Simulation summary

When C₁₆H₁₈NO₃P (P1̄) is calculated with r2SCAN+rVV10, the effective hole mass parallel to a is 7.4 mₑ.